Compound, Space group, observed, Theory, Result
hexagonal RuNbN2Br2, "P-6m2, #187", -, GGA-PBEsol, calculated density 6.192 g/cc; nearest-neighbor distance averaged over all atoms 2.193 Å; cell parameter a 3.376 Å; lattice parameter c 10.38 Å; mean distance d_avg of the 6 nearest atoms from the Ru site 2.666 Å
monoclinic SnPS3, "C2/m, #12", "SnPS3 (monoclinic, second modification): density 3.56 g/cm³", rev-vdW-DF2, cell parameter a 6.375 Å; b-axis lattice constant 12.13 Å; lattice parameter c 6.867 Å; calculated density 3.248 g/cc; nearest-neighbor distance averaged over all atoms 2.202 Å; β angle of the conventional unit cell 108.7 degrees